Computed values

HSE06 predicts that Na2SeO (space group #186) has a theoretical Eg^dir of 0.980 eV.
HSE06@PBE gives Al4PAs3 (space group #38) (sheared by +3.6% between the [001] and [010] axes) a theoretical energy band gap of 1.77 eV.
PW91 predicts that TaZr2C2N (space group #156) has an average DOS within approximately ±0.2 eV of the Fermi level of 0.302 states/eV per atom.
PET-OMAD-S (machine-learned potential) gives Ta4WC5 (space group #87) (+4.5% strain applied along the [001] axis) an energy difference ΔE with respect to the unstrained lattice of 33.90 meV atom⁻¹ and a tension-positive uniaxial stress of 20.96 GPa.
MACE-MPA-0+D3(BJ) (machine-learned potential) predicts that RuNiSi2 (space group #4) (-0.8% strain applied along the [001] axis) has a V/N of 11.7 Å^3/atom.
LDA predicts that ScIn2YN4 (space group #156) has a V/N of 15.2 Å^3/atom.
PET-OMat-S (machine-learned potential) gives TaNbMoP3 (space group P3m1) an elastic constant C44 of 181.7 GPa, a ν (Hill average) of 0.237, a longitudinal acoustic velocity (polycrystalline average) of 6.610 km/s, a S-wave velocity of the polycrystalline material of 3.881 km/s and a Debye temperature from elastic constants of 513.5 K.
r2SCAN predicts that KCaWNbO6 (space group #216) has an average DOS within approximately ±0.2 eV of the Fermi level of 0.234 states/eV per atom.
PBEsol gives Pb2MnS3 (space group C2/m) (+1.6% biaxial strain in the (100) plane, other dimensions held) an average distance from each atom to its closest neighbor of 2.774 Å, a smallest first-neighbour distance of sulfur of 2.619 Å and a maximum distance from S to its first-shell neighbors of 2.982 Å.
vdW-DF2 gives IrO2 (space group P42/mnm) an average DOS within approximately ±0.2 eV of the Fermi level of 0.574 states/eV per atom.
PBE predicts that VNbO4 (space group #51) (-3% strain applied along the [010] axis) has a V/N of 17.8 Å^3/atom.
AM05 gives HfSiC2 (space group #156) (+2% strain applied along the [0001] axis) a V/N of 13.0 Å^3/atom.
PBE gives Pb2SeTe (space group #156) a wavenumber of the lowest-lying optical phonon at the Brillouin zone centre (negative if imaginary) of 29.57 cm⁻¹.
PET-MAD-S 1.6 (machine-learned potential) predicts that HfNb2TiO8 (space group Pm) has a V/N of 11.7 Å^3/atom.
PBEsol gives InAlP2 (space group #156) (+2% strain applied along the [1-100] axis) a V/N of 23.0 Å^3/atom.
PBEsol gives VW (space group #65) ((001) in-plane biaxial strain of +1%) a V/N of 14.5 Å^3/atom.
PBE gives Hf3ZrO8 (space group #115) ((100) in-plane biaxial strain of -1.5%, no out-of-plane cell relaxation) an average distance from each atom to its closest neighbor of 2.071 Å, a smallest first-neighbour distance of oxygen of 2.065 Å and a maximum distance from O to its first-shell neighbors of 2.085 Å.
PET-OMat-S+D3(BJ) (machine-learned potential) gives Li2ZrSO6 (space group #146) a compression modulus of 154 GPa.
PBE+D3(BJ) gives CdZnCl2Br2 (space group #8) ((100) in-plane biaxial strain of +3%) a V/N of 26.1 Å^3/atom.
MACE-MPA-0 (machine-learned potential) predicts that a two-dimensional structure of AsSbSeTe2 has a wavenumber of the lowest-lying optical phonon at the Brillouin zone centre (negative if imaginary) of 47.92 cm⁻¹.
rSCAN gives Mg2ZnO3 (space group P-3m1) a theoretical Eg^dir of 4.190 eV.
MACE-MPA-0 (machine-learned potential) gives Sr2HfTiO6 (space group #87) a wavenumber of the lowest-lying optical phonon at the Brillouin zone centre (negative if imaginary) of -39.67 cm⁻¹.
PET-OMat-S (machine-learned potential) gives GaAl2N2As (space group #4) a V/N of 14.2 Å^3/atom.
MACE-MPA-0+D3(BJ) (machine-learned potential) gives Sn2PbSiO8 (space group #5) a wavenumber of the lowest-lying optical phonon at the Brillouin zone centre (negative if imaginary) of 52.29 cm⁻¹.